First-principles data

When a B interstitial in diamond cubic silicon (charge 0, spin 1/2, about Cs symmetry, nucleus: Si with 1 B at 2.02 Å and 3 Si at 2.35 to 2.38 Å, 2.02 Å from the atom with the most spin) is calculated with PBEsol on HSE06 geometries (remark: this charge is never the stable one), the net spin on the atom (in its Voronoi cell) is 0.015 electrons.
When the gas-phase reaction InH3(CO) → InH3 + CO is calculated with PBE0-D3(BJ), the In-C distance to the leaving ligand in the reactant is 2.569 Å, the total Wiberg-Mayer bond order to the leaving ligand is 0.40, the relaxed force constant of the bond that breaks is 22 N/m, the Bader charge on the leaving ligand in the reactant is 0.03 e and the electronic dissociation energy to unrelaxed fragments is 32 kJ/mol.
We ran r²SCAN on C on O's site next to W on Hf's site in monoclinic HfO2 [P21/c] (charge -1, at a 4-fold site of O, C1 symmetry, atom: the defect's C, with 1 W, 3 Hf and 4 O as neighbours) and found that its on-site force constant (stiffest axis, with all other atoms held) is 39.0 eV/Å², its on-site force constant (middle axis, with all other atoms held) is 13.9 eV/Å² and its on-site force constant (softest axis, with all other atoms held) is 12.0 eV/Å².
We ran r²SCAN+rVV10 on (dimethylamino)trimethylsilane adsorbed on OH-functionalized 4H-SiC(0001) with one group on each top-layer Si atom (lateral cell area: 0.98 nm²) (remark: on the hexagonally stacked one of this polytype's two terraces) and found that its shortest distance from the molecule's N to the surface's H is 2.00 Å and its net Bader charge of the adsorbed molecule is 0.05 e.
When a Ti interstitial in hexagonal gallium nitride (charge +3, spin 1/2, about Cs symmetry, nucleus: Ga with 4 N at 1.93 to 2.10 Å, 6.31 Å from the atom with the most spin) is calculated with HSE, the quadrupole coupling eQVzz/h of ⁶⁹Ga is 35.2 MHz, the field-gradient asymmetry η is 0.05, the net spin on the atom (in its Voronoi cell) is 0.001 electrons and the net p spin on the atom (in its PAW sphere) is 0.001 electrons.
We ran r²SCAN ΔSCF on HSE06 geometries on a Si atom (bonded to 1 H at 1.47 Å, 2 Si at 2.33 Å and 1 Ge at 2.37 Å; 1.0 Å into the Si0.75Ge0.25 from the interface) in a stack of SiO2 on Si0.75Ge0.25(001) strained to Si (remark: atoms' shifts narrowly missed their lab check; one small model of the interface; the alloy is an ordered stand-in; the frozen core made Si's shifts 12% too large in test molecules) and found that its core-level Si 2p binding-energy shift (relative to the mean line inside the Si0.75Ge0.25) is -0.01 eV.
When a shorted capacitor of polar (Pca21) Hf0.5Zr0.5O2 (111) between Rh(111) electrodes (8 cation planes thick, ordered alloy, fcc Rh strained to fit the film, abrupt single-domain model, polarization counted from cubic fluorite) is calculated with RPBE on r²SCAN+rVV10 geometries (remark: not checked against measurements), the out-of-plane electric field in the film (negative if it opposes the polarization) is 0.5 MV/cm.
When the gas-phase reaction AlMe2(NHtBu) → AlMe2(NH2) + Me2C=CH2 is calculated with CCSD(T)//PBE0-D3(BJ) (remark: not checked against measurements), the reaction enthalpy at 298 K is 56.9 kJ/mol.